{"formula": "Ca2La4Sn2ON", "sg": "I4/mmm", "xc": "MS0", "DOS within ~0.2 eV of E_F [states/eV per atom]": 0.612}
{"formula": "Ca2LaCu", "sg": "P4mm", "xc": "DFT-r2SCAN", "DOS within ~0.2 eV of E_F [states/eV per atom]": 1.192, "average Fermi velocity [10⁵ m/s]": 2.356, "directionally averaged bare plasma frequency [eV]": 2.849, "intraband plasma energy for polarisation parallel to the basal plane [eV]": 2.692, "intraband plasma frequency ω_p (E ∥ c) [eV]": 3.138, "product of resistivity and electron mean free path, averaged over directions [10⁻¹⁶ Ω m²]": 18.17}
{"formula": "HfZrMn4", "sg": "F-43m", "case": "under uniaxial strain of -1% in the [110] direction", "xc": "TM", "DOS within ~0.2 eV of E_F [states/eV per atom]": 0.916, "DOS spin polarization near E_F [%]": 40.38, "largest on-site spin moment [μB]": 1.092}
{"formula": "ScTiMo4", "sg": "F-43m", "xc": "DFT-r2SCAN", "DOS within ~0.2 eV of E_F [states/eV per atom]": 0.750, "directionally averaged bare plasma frequency [eV]": 5.019, "product of resistivity and electron mean free path, averaged over directions [10⁻¹⁶ Ω m²]": 10.12}